Simulation summary

reaction hfac* + HI* → Hhfac* + I* on Ru(0001), Hhfac: hexafluoroacetylacetone (enol), hfac: hexafluoroacetylacetonate
functional: harmonic transition-state theory on RPBE//rev-vdW-DF2
remark: a lower minimum lies just before the saddle
log10 of the forward rate constant in s⁻¹ (200 °C, per site at unit coverages): 12.1
log10 of the forward rate constant in s⁻¹ (300 °C, per site at unit coverages): 12.0
log10 of the forward rate constant in s⁻¹ (400 °C, per site at unit coverages): 11.9

reaction HiPr-amd* → iPr-amd* + H* on Ni/Si-terminated NiSi(111), HiPr-amd: N,N'-diisopropylacetamidine, iPr-amd: N,N'-diisopropylacetamidinate
functional: harmonic transition-state theory on RPBE//rev-vdW-DF2
log10 of the forward rate constant in s⁻¹ (200 °C): 7.5
log10 of the forward rate constant in s⁻¹ (300 °C): 8.5
log10 of the forward rate constant in s⁻¹ (400 °C): 9.2
log10 of the backward rate constant in s⁻¹ (300 °C, per site at unit coverages): 3.5
log10 of the reaction probability per collision from the gas (300 °C): -10.7

dissociation of adsorbed CH2OH into adsorbed HCHO and H on Cu(111)
functional: harmonic transition-state theory on RPBE//rev-vdW-DF2
log10 of the forward rate constant in s⁻¹ (200 °C): 4.8
log10 of the forward rate constant in s⁻¹ (300 °C): 6.3
log10 of the forward rate constant in s⁻¹ (400 °C): 7.4
log10 of the backward rate constant in s⁻¹ (300 °C, per site at unit coverages): 6.1

conversion of surface-bound Me-amd and NH3 into surface-bound HMe-amd and NH2 on rhodium (111), HMe-amd: N,N'-dimethylacetamidine, Me-amd: N,N'-dimethylacetamidinate
functional: harmonic transition-state theory on RPBE//rev-vdW-DF2
log10 of the forward rate constant in s⁻¹ (200 °C, per site at unit coverages): -0.3
log10 of the forward rate constant in s⁻¹ (300 °C, per site at unit coverages): 1.6
log10 of the forward rate constant in s⁻¹ (400 °C, per site at unit coverages): 2.8
log10 of the backward rate constant in s⁻¹ (300 °C, per site at unit coverages): 9.9

reaction between the adsorbates Ti(N(CH3)2)2Cl2 and AlCl3 that leaves Ti(N(CH3)2)2Cl and AlCl4 bound to the aluminum-terminated (110) face of Al3Ti
functional: harmonic transition-state theory on optB88-vdW//rev-vdW-DF2
remark: the same calculation in rev-vdW-DF2 missed its lab check on barriers; further bonds break past the saddle
log10 of the forward rate constant in s⁻¹ (200 °C, per site at unit coverages): 5.8
log10 of the forward rate constant in s⁻¹ (300 °C, per site at unit coverages): 7.1
log10 of the forward rate constant in s⁻¹ (400 °C, per site at unit coverages): 8.0
log10 of the backward rate constant in s⁻¹ (300 °C, per site at unit coverages): 9.9

surface reaction SiF4_ads → SiF3_ads + F_ads on tetragonal MoSi2(110) terminated by both Mo and Si atoms
functional: harmonic transition-state theory on rev-vdW-DF2
remark: this method missed its lab check on barriers; DFT didn't follow the whole path
log10 of the forward rate constant in s⁻¹ (200 °C): 7.5
log10 of the forward rate constant in s⁻¹ (300 °C): 8.3
log10 of the forward rate constant in s⁻¹ (400 °C): 8.9
log10 of the backward rate constant in s⁻¹ (300 °C, per site at unit coverages): 3.8
log10 of the reaction probability per collision from the gas (300 °C): -4.5

SiCl2CH3* → SiClCH3* + Cl* on Si-terminated TiSi(210) (b < c < a)
functional: harmonic transition-state theory on RPBE//rev-vdW-DF2
log10 of the forward rate constant in s⁻¹ (200 °C): 11.9
log10 of the forward rate constant in s⁻¹ (300 °C): 12.1
log10 of the forward rate constant in s⁻¹ (400 °C): 12.3
log10 of the backward rate constant in s⁻¹ (300 °C, per site at unit coverages): 10.7

the reaction BH3* + Cl* → BH2* + HCl* on Mo(110) precovered with 5.3 Cl per nm², 1.12 nm² cell
functional: harmonic transition-state theory on optB88-vdW//rev-vdW-DF2
remark: the same calculation in rev-vdW-DF2 missed its lab check on clean surfaces' barriers; the layer rearranges into a higher form than its reference, and a lower one may exist
log10 of the forward rate constant in s⁻¹ (200 °C, per site at unit coverages): -7.6
log10 of the forward rate constant in s⁻¹ (300 °C, per site at unit coverages): -3.7
log10 of the forward rate constant in s⁻¹ (400 °C, per site at unit coverages): -1.0

dissociation of adsorbed CH3C(CH3)O into adsorbed CH3CCH3 and O on W(110)
functional: harmonic transition-state theory on r²SCAN+rVV10//rev-vdW-DF2
remark: the same calculation in rev-vdW-DF2 missed its lab check on barriers
log10 of the forward rate constant in s⁻¹ (200 °C): 11.3
log10 of the forward rate constant in s⁻¹ (300 °C): 11.7
log10 of the forward rate constant in s⁻¹ (400 °C): 11.9
log10 of the backward rate constant in s⁻¹ (300 °C, per site at unit coverages): -2.0
log10 of the reaction probability per collision from the gas (300 °C): 0.0

Al(N(CH3)2)2* + RuCl2(CO)3* → Al(N(CH3)2)2Cl* + RuCl(CO)3* on the Al-terminated RuAl(100) surface
functional: harmonic transition-state theory on r²SCAN+rVV10//rev-vdW-DF2
remark: the same calculation in rev-vdW-DF2 missed its lab check on barriers; close to its periodic image, so may depend on the cell's size; a lower path, on which other bonds change too, may exist; a lower minimum lies just before the saddle
log10 of the forward rate constant in s⁻¹ (200 °C, per site at unit coverages): 11.1
log10 of the forward rate constant in s⁻¹ (300 °C, per site at unit coverages): 11.4
log10 of the forward rate constant in s⁻¹ (400 °C, per site at unit coverages): 11.5

surface reaction SiCl4(ads) → SiCl3(ads) + Cl(ads) on C49-TiSi2(021) with Si termination (lattice parameters a < c < b)
functional: harmonic transition-state theory on optB88-vdW//rev-vdW-DF2
remark: the same calculation in rev-vdW-DF2 missed its lab check on barriers; DFT didn't follow the whole path
log10 of the forward rate constant in s⁻¹ (200 °C): 6.4
log10 of the forward rate constant in s⁻¹ (300 °C): 7.5
log10 of the forward rate constant in s⁻¹ (400 °C): 8.2
log10 of the backward rate constant in s⁻¹ (300 °C, per site at unit coverages): -2.4
log10 of the reaction probability per collision from the gas (300 °C): -4.6

reaction Ti(CH3CH(CH3)O)2(NH2)* → Ti(CH3CH(CH3)OH)(CH3CH(CH3)O)(NH)* on N/Ti-terminated TiN(100)
functional: harmonic transition-state theory on optB88-vdW//rev-vdW-DF2
remark: the same calculation in rev-vdW-DF2 missed its lab check on barriers
log10 of the forward rate constant in s⁻¹ (200 °C): -4.8
log10 of the forward rate constant in s⁻¹ (300 °C): -1.7
log10 of the forward rate constant in s⁻¹ (400 °C): 0.5
log10 of the backward rate constant in s⁻¹ (300 °C): 12.4

the reaction AlH(CH3)2Br* + ScBr2* → Al(CH3)2Br* + ScHBr2* on Al/Sc-terminated Al3Sc(111)
functional: harmonic transition-state theory on RPBE//rev-vdW-DF2
remark: the saddle is only one stage's, and another may be higher; the barrier may be too low, as DFT didn't follow the whole path; DFT didn't follow the whole path
log10 of the forward rate constant in s⁻¹ (200 °C, per site at unit coverages): 11.3
log10 of the forward rate constant in s⁻¹ (300 °C, per site at unit coverages): 11.5
log10 of the forward rate constant in s⁻¹ (400 °C, per site at unit coverages): 11.7
log10 of the backward rate constant in s⁻¹ (300 °C, per site at unit coverages): 10.6

surface step CH3CHO(ads) → CH3CO(ads) + H(ads) on CsCl-structured RuSi(110) with mixed Ru/Si termination
functional: harmonic transition-state theory on r²SCAN+rVV10//rev-vdW-DF2
remark: the same calculation in rev-vdW-DF2 missed its lab check on barriers
log10 of the forward rate constant in s⁻¹ (200 °C): 11.3
log10 of the forward rate constant in s⁻¹ (300 °C): 11.7
log10 of the forward rate constant in s⁻¹ (400 °C): 12.0
log10 of the backward rate constant in s⁻¹ (300 °C, per site at unit coverages): 7.9
log10 of the reaction probability per collision from the gas (300 °C): -0.2

decomposition of adsorbed CH3OH to adsorbed CH3 and adsorbed OH on the Ir(111) surface
functional: harmonic transition-state theory on RPBE//rev-vdW-DF2
log10 of the forward rate constant in s⁻¹ (200 °C): -9.9
log10 of the forward rate constant in s⁻¹ (300 °C): -5.8
log10 of the forward rate constant in s⁻¹ (400 °C): -3.0
log10 of the backward rate constant in s⁻¹ (300 °C, per site at unit coverages): -5.8
log10 of the reaction probability per collision from the gas (300 °C): -22.4

the reaction Ta(HCl)(NH2)Cl3* → Ta(NH2)Cl3* + HCl* on N-terminated ε-TaN(10-11)
functional: harmonic transition-state theory on optB88-vdW//rev-vdW-DF2
remark: the same calculation in rev-vdW-DF2 missed its lab check on barriers; freeing the products takes more than this barrier; no saddle, and the path may rise further; a reactant or product has no intact minimum
log10 of the forward rate constant in s⁻¹ (200 °C): 12.3
log10 of the forward rate constant in s⁻¹ (300 °C): 12.3
log10 of the forward rate constant in s⁻¹ (400 °C): 12.3

reaction Ni(CH3N(CH2)CH2CH(CH3)O)(dmap)* → Ni(dmap)* + CH3N(CH2)CH2CH(CH3)O* on Ni-terminated δ-Ni2Si(100) (axes b < a < c), dmap: 1-dimethylamino-2-propoxide
functional: harmonic transition-state theory on optB88-vdW//rev-vdW-DF2
remark: the same calculation in rev-vdW-DF2 missed its lab check on barriers; the saddle has no imaginary mode on a rigid slab
log10 of the forward rate constant in s⁻¹ (200 °C): 5.4
log10 of the forward rate constant in s⁻¹ (300 °C): 6.8
log10 of the forward rate constant in s⁻¹ (400 °C): 7.8
log10 of the backward rate constant in s⁻¹ (300 °C, per site at unit coverages): -2.0

*SiF2I → *SiFI + *F on CoSi2(111) (Si-terminated)
functional: harmonic transition-state theory on optB88-vdW//rev-vdW-DF2
remark: the same calculation in rev-vdW-DF2 missed its lab check on barriers
log10 of the forward rate constant in s⁻¹ (200 °C): 6.7
log10 of the forward rate constant in s⁻¹ (300 °C): 7.7
log10 of the forward rate constant in s⁻¹ (400 °C): 8.5
log10 of the backward rate constant in s⁻¹ (300 °C, per site at unit coverages): 11.0

*TaHI4 → *TaI4 + *H on Al3Ta(110) (Al-terminated)
functional: harmonic transition-state theory on rev-vdW-DF2
remark: this method missed its lab check on barriers
log10 of the forward rate constant in s⁻¹ (200 °C): 8.0
log10 of the forward rate constant in s⁻¹ (300 °C): 8.8
log10 of the forward rate constant in s⁻¹ (400 °C): 9.4
log10 of the backward rate constant in s⁻¹ (300 °C, per site at unit coverages): 10.0

release of N,N'-dimethylacetamidinate from adsorbed Al(Me-amd)(C2H5)2 as Me-amd*, leaving Al(C2H5)2*, on Al/Ni-terminated NiAl(110), Me-amd: N,N'-dimethylacetamidinate
functional: harmonic transition-state theory on rev-vdW-DF2
remark: this method missed its lab check on barriers
log10 of the forward rate constant in s⁻¹ (200 °C): 9.6
log10 of the forward rate constant in s⁻¹ (300 °C): 10.3
log10 of the forward rate constant in s⁻¹ (400 °C): 10.7
log10 of the backward rate constant in s⁻¹ (300 °C, per site at unit coverages): 8.6
log10 of the reaction probability per collision from the gas (300 °C): 0.0

reaction Ir(acac)(CO)2* → Ir(CH3C(O)CHC(CH2)O)(CO)2* + H* on Si-terminated IrSi(011) (axes b < a < c), acac: acetylacetonate
functional: harmonic transition-state theory on RPBE//rev-vdW-DF2
log10 of the forward rate constant in s⁻¹ (200 °C): 6.7
log10 of the forward rate constant in s⁻¹ (300 °C): 7.5
log10 of the forward rate constant in s⁻¹ (400 °C): 8.2
log10 of the reaction probability per collision from the gas (300 °C): -5.7

the reaction CCHCCHC* → CCHC* + CHC* on Ni(111)
functional: harmonic transition-state theory on rev-vdW-DF2
remark: this method missed its lab check on barriers
log10 of the forward rate constant in s⁻¹ (200 °C): -1.6
log10 of the forward rate constant in s⁻¹ (300 °C): 1.1
log10 of the forward rate constant in s⁻¹ (400 °C): 3.0
log10 of the backward rate constant in s⁻¹ (300 °C, per site at unit coverages): 4.4

reaction Al(CH3)3* → Al(CH3)2* + CH3* on Al-terminated θ-CuAl2(001) precovered with 15.7 Al per nm², cell cross-section 1.46 nm^2
functional: harmonic transition-state theory on r²SCAN+rVV10//rev-vdW-DF2
remark: the same calculation in rev-vdW-DF2 missed its lab check on clean surfaces' barriers; the surface itself rearranges; an adsorbed state may be short-lived
log10 of the forward rate constant in s⁻¹ (200 °C): 12.8
log10 of the forward rate constant in s⁻¹ (300 °C): 12.9
log10 of the forward rate constant in s⁻¹ (400 °C): 12.9

the reaction Nb(CH3)2Cl2* → Nb(CH3)2Cl* + Cl* on Si-terminated NbSi2(10-12)
functional: harmonic transition-state theory on rev-vdW-DF2
remark: this method missed its lab check on barriers; the surface itself rearranges; the barrier may be far too high, as the path may not begin at the reactant's lowest pose
log10 of the forward rate constant in s⁻¹ (200 °C): 5.1
log10 of the forward rate constant in s⁻¹ (300 °C): 6.4
log10 of the forward rate constant in s⁻¹ (400 °C): 7.4
log10 of the backward rate constant in s⁻¹ (300 °C, per site at unit coverages): 2.3